Calculated properties

| compound | symmetry | measured | theory | remark | ΔEf [eV per atom] |
|---|---|---|---|---|---|
| Pt4Ta3Nb | I4/mmm | - | optPBE-vdW | - | -0.64 |
| ScPt2Si2 | C2/m | - | r2SCAN | - | -1.00 |
| NaHF | C2/m | - | RPA@r2SCAN | doubtful: it includes the strain energy of another functional's geometry | -1.91 |
| Ba2ScRuO6 | Fm-3m | - | WC | not the ground state; doubtful: it includes the strain energy of another functional's geometry | -2.80 |
| IrAgCuGa | F-43m | - | LDA | - | -0.06 |
| MgHgSi2As3P | P1 | - | PBEsol | - | -0.18 |
| D022 WNi3 | - | - | PBEsol | - | -0.11 |
| PdNb2S4TeSe | Cm | - | HSE06+D3(BJ) | - | -0.93 |
| Zr8AgAuGa2 | P422 | - | r2SCAN+SOC | - | -0.37 |
| CaCdSn | P6_3mc | - | PBEsol | - | -0.57 |
| Li2Zn3Al | R-3m | - | HSE06 | - | -0.14 |
| Ga3AlAs2P2 | Cmm2 | - | MS1 | - | -0.46 |
| SrPbCl4 | P4/mmm | - | r2SCAN | - | -2.12 |
| HgZrF6 | R-3 | - | PET-MAD-S 1.6 (machine-learned potential) | doubtful: it relaxed to a cell whose proportions differ from the given one's by over 8% | -3.11 |
| MgZn2P2 | P-3m1 | - | PET-OMat-S (machine-learned potential) | - | -0.38 |
| LaPd5Al2 | I4/mmm | - | HSE06 | - | -1.08 |
| In2GaBSb2P2 | Pmm2 | - | PBEsol | - | 0.10 |
| CuAl2AsS2 | I-4m2 | - | r2SCAN | - | -0.83 |
| Ba3In4O9 | R-3 | - | r2SCAN+rVV10 | - | -2.31 |
| Al3Ni2 | Immm | Al3Ni2 (δ, P-3m1): formation enthalpy = -282.6 kJ/mol, or -0.5858 eV/atom | BEEF-vdW | - | -0.37 |
| LaNi4Cu | F-43m | LaNi4Cu (P6/mmm): formation enthalpy = -143.1 kJ/mol, or -0.2472 eV/atom (298 K) | revTPSS | doubtful: it includes the strain energy of another functional's geometry | -0.12 |
| PbZn3TeSeS2 | Pm | - | MACE-MPA-0 (machine-learned potential) | - | -0.52 |
| RhIr2Al4 | R-3m | - | SevenNet-l3i5 (machine-learned potential) | - | -0.95 |
| SrPbHg2O2S2 | P3m1 | - | mBEEF | doubtful: it includes the strain energy of another functional's geometry | -1.05 |